First-principles data

crystal & system & method & remark & result \\
\hline
hydroxylated α-cristobalite SiO₂(101) with 4.9 single silanols per nm² & reaction O-H* + Si2Cl6 → O-Si(SiCl3)Cl2* + HCl (first ligand exchange; SiCl3 = trichlorosilyl), 1.63 nm² slab cell & rev-vdW-DF2//r2SCAN+rVV10 & r2SCAN+rVV10 missed its lab check on barriers & energy barrier measured from the adsorbed state 0.73 eV; E_TS − E(separated reactants) 0.25 eV; energy barrier of the reverse surface reaction, from adsorbed products 0.85 eV; energetic span of the reaction path, desorption included (largest rise from any state to a later one) 0.73 eV \\
clean silicon (001) surface with a 2×1 reconstruction & reaction PCl3(g) → PCl2* + Cl* (dissociative adsorption; the two halves go to opposite ends of two neighbouring dimers) at whichever two nearby dimer atoms give the lowest path (bare Si and bare Si), 2.36 nm² slab cell & r2SCAN+rVV10 & this method missed its lab check on barriers & energy barrier measured from the adsorbed state 0.40 eV; E_TS − E(separated reactants) -0.59 eV; ΔE‡_rev 2.35 eV \\
W(110)-(2×1)-O (0.5 ML, threefold hollow sites) & reaction H2 → H* + H* (on the surface's metal atoms), lateral cell area: 1.13 nm² & RPBE//r2SCAN+rVV10 & r2SCAN+rVV10 missed its lab check on barriers & reaction barrier from the adsorbed state 0.23 eV; energy of the transition state with respect to the separated reactants 0.25 eV \\
clean Si(001)-(2×1) whose top two atomic layers are Ge & reaction Si2H6(g) → Si2H5* + H* (dissociative adsorption) at the two atoms of one dimer (bare Ge and bare Ge), 2.36 nm² slab cell & r2SCAN+rVV10 & this method missed its lab check on barriers & energy barrier measured from the adsorbed state 0.54 eV; E_TS − E(separated reactants) -0.01 eV; ΔE‡_rev 1.76 eV; E_a,overall (largest energy increase from any state to a later one) 0.54 eV \\
amorphous InGaZnO₄ (bare surface) & etch step *ZnBr + HBr(g) → *ZnBr-Br + H (on 1 O) (HBr splitting its H-Br bond; once the site has reacted with 1 HBr), at a site with one Zn that starts bonded to O at 1.95, O at 2.03, O at 2.04 and Br at 2.41 Å, 1.16 nm² cell & HSE06-D3(BJ)//r2SCAN+rVV10 & not checked against measurements; a barrierless path may exist; one patch of a glass that a learned potential made & activation energy E_a with respect to the adsorbed reactant state 0.06 eV; energy of the transition state with respect to the infinitely separated reactants -0.28 eV; backward activation energy E_a,b 0.69 eV; overall activation barrier ΔE‡ (largest uphill difference between any state and a subsequent one) 0.06 eV \\
clean ruthenium (0001) surface & reaction Hhfac → hfac* + H* (by O-H scission; Hhfac = hexafluoroacetylacetone (enol)), lateral cell area: 1.01 nm² & rev-vdW-DF2//r2SCAN+rVV10 & r2SCAN+rVV10 missed its lab check on barriers & reaction barrier from the adsorbed state 0.74 eV; energy of the transition state with respect to the separated reactants -1.47 eV \\
bare monoclinic ZrO2(-111) & etch step *ZrCl + *O + HCl(g) → *ZrCl-Cl + *O-H (HCl splitting its H-Cl bond; once the site has reacted with 1 HCl), 1.33 nm² cell & r2SCAN+rVV10 & not checked against measurements; a barrierless path may exist; a higher saddle may lie on the way; no saddle was found & energy barrier from the start of the reaction path 0.29 eV \\
monoclinic-phase HfO₂(1̄11) with no adsorbates & reaction HfCl3* → HfCl2* + Cl* (further dissociation; following HfCl4 → HfCl3* + Cl*; the grafted Hf is bonded to two O of the surface), 1.31 nm² slab cell & RPBE//r2SCAN+rVV10 & not checked against measurements & energy barrier measured from the start of the path 0.62 eV; ΔE‡_rev 0.01 eV; E_a,overall (largest energy increase from any state to a later one) 0.71 eV \\
clean GaN(11-20) & reaction Mg (adatom) + Ga (top layer) → Mg (top layer) + Ga (adatom) (an adatom's exchange into the top layer), 1.14 nm² cell & RPBE//r2SCAN+rVV10 & not checked against measurements & barrier height 0.56 eV; ΔE‡_rev 1.43 eV \\
NH₂/NH-terminated a-Si₃N₄ (4.3 NH₂ nm⁻², 4.3 NH nm⁻²) & etch step (*N)3SiF + HF(g) → (*N)2SiF2 + *NH (HF breaking the Si-N back bond), at the Si atom initially bonded to one F (1.61 Å) and three N (1.74, 1.74, 1.75 Å), 1.75 Å bond cleaved, 1.16 nm² surface cell & HSE06-D3(BJ)//r2SCAN+rVV10 & r2SCAN+rVV10 missed its lab check on barriers; its edge-sharing tetrahedra may be unusually reactive; one patch of a glass that a learned potential made; one site of one small amorphous model; the surface is metastable, as it has a lower form & activation energy E_a with respect to the adsorbed reactant state 1.93 eV; energy of the transition state with respect to the infinitely separated reactants 1.32 eV; backward activation energy E_a,b 0.72 eV \\
TiN(111) covered by a complete O layer continuing the N sublattice, with H on one third of the O atoms & reaction O-H* + MoOF4 → O-MoF4(OH)*, lateral cell area: 0.93 nm² & rev-vdW-DF2//r2SCAN+rVV10 & r2SCAN+rVV10 missed its lab check on barriers; crowded by its periodic images; the adsorbed molecule is an ion & reaction barrier from the adsorbed state 0.43 eV \\
a-WO₃ with 4.1 OH/nm² (W native oxide model) & reaction O-H* + Ru(acac)3 → O-Ru(acac)2* + Hacac (Ru(acac)3 = tris(acetylacetonato)ruthenium), lateral cell area: 1.46 nm² & r2SCAN+rVV10 & this method missed its lab check on barriers; a higher saddle may lie on the way; an unconfirmed saddle; one patch of a glass that a learned potential made & reaction barrier from the adsorbed state 0.69 eV; energy of the transition state with respect to the separated reactants -0.79 eV \\